Computed values

Q: What does r²SCAN give for sodium tin oxide (Na4SnO4) (P-42_1c, #114)?
A: The density is 3.69 g/cm³, the energy above competing phases is 60 meV/atom and the cohesive energy is 3.78 eV/atom.

Task: estimate the r2SCAN+U result for Cu4FeTiO6 (P1).
Answer: density 5.47 g/cm³ and energy above competing phases 26 meV/atom

Q: What does r²SCAN give for TiGeO4 (Cmmm, #65)?
A: The density is 5.17 g/cm³ and the cohesive energy is 5.88 eV/atom.

Q: What does r2SCAN+rVV10 give for AlGe5Bi2 (Pm)?
A: The density is 6.54 g/cm³, the energy above competing phases is 50 meV/atom, the cohesive energy is 3.59 eV/atom and the states at Fermi level is 0.13 per eV per atom.

Task: estimate the r²SCAN result for SrTiTeO5 (P2_1/m, #11).
Answer: density 5.24 g/cm³, energy above competing phases 71 meV/atom and cohesive energy 5.38 eV/atom

Q: What does r²SCAN give for magnesium vanadium oxide (MgVO2) (I4_1/amd, #141)?
A: The density is 4.63 g/cm³, the energy above competing phases is 32 meV/atom and the cohesive energy is 5.60 eV/atom.

Task: estimate the GGA-PBEsol result for YCr6Sn2Ge4 (P6/mmm).
Answer: density 7.98 g/cm³, energy above competing phases 114 meV/atom and states at Fermi level 0.79 per eV per atom

Q: What does r2SCAN+rVV10 give for InSnBSe5 (P3, #143)?
A: The density is 5.58 g/cm³ and the energy above competing phases is 39 meV/atom.